Calculated properties

An ultrathin sheet of Al2Te5 (No. 12) (1 monolayer) was studied in HISS+SOC, where its calculated smallest direct gap equals 2.121 eV. Within rev-vdW-DF2, Ge6TeS5 (No. 8) is found to have a formation energy of -0.37 eV/atom.